First-principles data

With HSE06, we obtain for BaSr$_2$In (I4/mmm) an electronic density of states near the Fermi level (within about 0.2 eV) of 0.706 states/eV per atom, a Hill shear modulus of 10.03 GPa, a Young's modulus (Voigt–Reuss–Hill average) of 24.75 GPa, an elastic stiffness constant C$_{11}$ of 31.16 GPa, an elastic stiffness constant C$_{12}$ of 5.98 GPa and an elastic stiffness constant C$_{13}$ of 11.86 GPa.

Calculations on ScNi$_4$Ga (Cmmm) with HSE06 yield a minimum optical phonon frequency ω$_{min}$ at the Γ point (imaginary modes negative) of 79.12 1/cm.

Calculations on ReNiB$_2$ (Amm2) with PBEsol yield a v$_t$ (polycrystal) of 3.296 km/s and a Debye temperature from elastic wave velocities of 528.9 K.

With r2SCAN+rVV10, we obtain for Mg$_2$TiO$_4$ (P$\bar{3}$m1) a calculated band gap of 4.91 eV.

Calculations on Cd5S2Se2Te (I-4m2) with PBEsol yield a harmonic average of the effective mass of holes over crystal directions of 0.167 m₀, a Hill shear modulus of 15.68 GPa, a Young's modulus (Voigt–Reuss–Hill average) of 42.82 GPa, an elastic stiffness constant C$_{11}$ of 80.65 GPa and an elastic stiffness constant C$_{12}$ of 33.32 GPa.

With r2SCAN, we obtain for In$_3$GaB$_2$As$_6$ (P3m1) a minimum optical phonon frequency ω$_{min}$ at the Γ point (imaginary modes negative) of 31.82 1/cm.

With PET-OMat-S (machine-learned potential), we obtain for KRb2BP2 (I4/mmm) (remark: without LO-TO splitting) a highest-frequency Γ mode without LO–TO splitting of 1097 1/cm.

Calculations on Sn2WS5Se (P3m1) with r2SCAN+rVV10 (remark: without LO-TO splitting) yield a highest-frequency Γ mode without LO–TO splitting of 376 1/cm.